Calculated properties

We ran ωB97M-V//ωB97X-D3(BJ) on gaseous TiCl4(AsH3) (name: (arsine)tetrachlorotitanium) (remark: not checked against measurements; unsure, as CCSD(T) disagrees) and found that its electron affinity (adiabatic, anion in loosely held pieces) is 3.23 eV and its vertical detachment energy (VDE) of the anion as a loosely bound fragment complex is 3.64 eV.
We ran optB88-vdW//rev-vdW-DF2 on atomic H adsorbed on Si-terminated NbSi2(10-12) precovered with 16.9 Nb per nm² (1.53 nm² cell) (remark: the same calculation in rev-vdW-DF2 missed its lab check on clean surfaces; the surface itself rearranges; the layer rearranges into a lower form than its reference; an adsorbed state may be short-lived; the layer is metastable) and found that its energy of formation from H₂(g) is -0.90 eV and its change in E_ads with respect to the pristine surface (positive = less strongly bound) is -0.47 eV.
We ran RPBE//rev-vdW-DF2 on the elementary step HCHO* → CH₂* + O* on Br-covered Mo(110) with 6.2 preadsorbed Br atoms per nm² (slab area 1.12 × 10⁻¹⁴ cm² per cell) (remark: not checked against measurements) and found that its surface reaction energy ΔE, each adsorbate in its own cell is -1.81 eV.
We ran HSE06 on r2SCAN+rVV10 geometries on RP-structured Sr₅Hf₄O₁₃ (stress σ = 0) (remark: not checked against measurements) and found that its ΔE with respect to 4 SrHfO₃ in the perovskite structure + 1 SrO in the rock-salt structure is 43.6 meV per formula unit.
We ran DD-RSH-CAM on an interstitial Ni atom in Al₂MgO₄ spinel [Fd-3m, cubic] and found that its nearest-neighbour distance d_NN of Ni (neighbour: O), charge -2 is 1.94 Å.
When an O atom (bonded to 1 In and 3 Zn at 1.94 to 2.16 Å) in indium zinc oxide (amorphous, 1 In per 2 Zn) (pristine, quenched model 3) is calculated with LAK on r2SCAN geometries (remark: such values missed their lab check; a learned potential made the glass), the ¹⁷O QCC (C_Q) is -1.08 MHz.
We ran HSE06 ΔSCF on r2SCAN+rVV10 geometries on a surface N atom (bonded to H and 3 Ga; level with the adsorbate-free surface's top heavy atom) beside reacted H2O2 (split into HO2 (on Ga) and H (on N)) on bare GaN(10-10) (coverage 1.01 per nm²) (remark: its lab check passed, but had no case like this; other products may be lower) and found that its N 1s core ionization energy (relative to the vacuum level of the surface with no adsorbate, calibrated using one experimental peak) is 402.74 eV and its N 1s relative binding energy (substrate line set to zero) is 0.95 eV.
We ran PBEsol ΔSCF on r2SCAN+rVV10 geometries on an Al atom (bonded to 3 C, and to F of the surface) of intact adsorbed AlEt3 on β-Si₃N₄(0001) slab with 6.0 F and 6.0 NH per nm² on its surface (adsorbate coverage of 0.67 per nm²) (remark: its lab check passed, but had no case like this; its calibration, in a metal, may not carry over; at best metastable, as a reacted form is lower) and found that its Al 2p3/2 core ionization energy (relative to the vacuum level of the surface with no adsorbate, calibrated using one experimental peak) is 77.59 eV.
We ran r2SCAN ΔSCF on r2SCAN+rVV10 geometries on a surface Si atom (bonded to 3 Si, and to Ni of the adsorbate; 1.3 Å below the adsorbate-free surface's top heavy atom; one of 2 alike) beside the adsorbed product of the step Si-H* + NiCp2 → Si-Ni(C5H5)* + CpH on Si(100)-(2×1) with two H atoms per dimer, one at each end (adsorbate coverage of 0.85 per nm²) (remark: its lab check passed, but had no case like this; the product may have lower forms) and found that its Si 2p3/2 core ionization energy (relative to the vacuum level of the surface with no adsorbate, calibrated using one experimental peak) is 103.87 eV, its Si 2p3/2 relative binding energy (substrate line set to zero) is 0.02 eV, its Si 2p3/2 CLS in the initial-state approximation, relative to the substrate peak is 0.05 eV and its final-state (screening) contribution to the Si 2p3/2 binding energy shift from the substrate line is -0.03 eV.
We ran r2SCAN+rVV10 on the band of the O-H stretch of weakly hydrogen-bonded OH bonded to Ga (one mode per cell) at the reacting site after the step O-HfCl3* + H2O → O-HfCl2(OH)* + HCl (earlier: HfCl4 binds at O-H and loses Cl as HCl) on a-InGaZnO₄ surface at a coverage of 6.9 OH/nm² (computational cell 1.2 nm² in area) (remark: one small patch, and a learned potential made the glass; other bonds also changed, which the equation doesn't show; the product may have lower forms) and found that its average length of the stretching bonds is 0.968 Å, its Cartesian interatomic force constant along the bond is 46.8 eV/Å² and its hydrogen-to-chlorine distance in the hydrogen bond is 2.38 Å.
We ran RPBE on a single Ta adatom on the W(211) surface (remark: the same calculation in r2SCAN+rVV10 missed its lab check on barriers) and found that its hopping barrier along the easiest diffusion direction is 0.684 eV, its activation energy for adatom hopping in the second easiest direction is 2.996 eV and its adatom–surface atom exchange barrier, E_ex is 1.911 eV.
When a Ga substitutional on Ta in ferroelectric TaLiO₃ is calculated with DD-RSH-CAM, the Ga off-site displacement, q = +4 is 1.40 Å, the Ga off-site displacement, q = +3 is 0.94 Å, the nearest-neighbour distance d_NN of Ga (neighbour: O), charge +2 is 1.79 Å and the Ga off-site displacement, q = +2 is 0.67 Å.
When the bound P–vacancy pair, with the vacancy on the Si site, in WSi₂ [I4/mmm, tetragonal] (P coordinated by 5 W and 9 Si) is calculated with r²SCAN (remark: not checked against measurements), the binding energy E_b between the vacancy and the P interstitial (zero-point vibrations omitted, positive if binding is favourable) is 8.09 eV and the vacancy trapping energy of interstitial phosphorus with zero-point correction (positive when trapping is favorable) is 8.11 eV.
When the reaction SiH2Cl2(g) → SiHCl2* + H* (dissociative adsorption; SiHCl2 goes to the Sb atom and H to the Si atom) at the two atoms of one dimer (bare Si and bare Sb) on clean Si(001)-(2×1) surface (slab model with a 2.36 nm² lateral cell) is calculated with r2SCAN+rVV10 (remark: a bare dimer is flat rather than buckled in some state; the saddle covers only part of the step), the ZPE contribution to the surface reaction barrier E_a, referenced to the adsorbed reactant is -0.05 eV and the zero-point vibrational energy (ZPVE) correction to the TS energy, relative to the separated reactants is -0.04 eV.
We ran r2SCAN+rVV10 on a Cl atom (bonded to Hf, and to 2 La of the surface) of intact adsorbed HfCl4 on bare (0001)-oriented slab of hexagonal La₂O₃ (adsorbate coverage of 0.83 per nm²) and found that its length of the Cl–Hf bond is 2.54 Å, its shortest adsorbate–surface Cl–La distance is 3.20 Å, its d_max(Cl–La) to the surface is 3.32 Å and its z − z(top heavy atom of the adsorbate-free surface) is 1.9 Å.
When B diffusion along the coincidence-site-lattice interface between Mo(110) and β-Si₃N₄(0001) (15:2 coincidence cell, rotation angle 19.5°, Si₃N₄ strained by 3.6% and 1.5%) is calculated with r²SCAN (remark: this method missed its lab check; an idealized interface; some host atoms leave their sites in the lowest form), the segregation energy referenced to the solute's lowest-energy site in bulk Mo (negative values favor segregation) is -2.16 eV.